Computed values

Formula	Space group	Theory	Result
Ru4Cu3NaO12	No. 204	r2SCAN+U	magnetisation 0.35 T; spin polarisation at Fermi level -100 %
CuC3N3H4Cl	No. 2	r2SCAN+rVV10	electron mass (at 6° from c) 1.6 m_e; electron mass (at 19° from the normal to the ac plane) 4.2 m_e; electron mass (at 17° from the normal to the bc plane) 5.8 m_e
Ba3Cu4Si2	C2/m	r2SCAN	colour CIELAB (L*) 76; colour CIELAB (a*) 0.00; colour CIELAB (b*) 5; colour CIELAB (C*) 5
ZrO2	Pnma	r2SCAN	electron mass (along c) 2.7 m_e; electron mass (along a) 3.3 m_e; electron mass (along b) 4.3 m_e
V2Tl3Cl9	No. 8	r2SCAN+U+rVV10	energy above hull 0.0 meV/atom; density 4.86 g/cm³; formation energy with spin-orbit coupling -1.350 eV/atom
PbNaP3O9	No. 2	r2SCAN	energy above hull 0.0 meV/atom; cohesive energy 5.10 eV/atom; density 4.16 g/cm³; formation energy with spin-orbit coupling -2.243 eV/atom
V2NbSb	No. 131	r2SCAN	formation energy -0.23 eV/atom
MnGaAlO4	Cmcm	HSE06	calculated band gap 2.83 eV